DFT results

RbCaAt$_{3}$ [P6$_{3}$/mmc, hexagonal] was studied in DFT (r2SCAN) (remark: without LO-TO splitting), where its top zone-centre optical mode equals 226 cm^-1.
Within DFT (PBEsol), RuWO$_{4}$ [I4$_{1}$md, tetragonal] (remark: without LO-TO splitting) is found to have a top zone-centre optical mode of 875 cm^-1.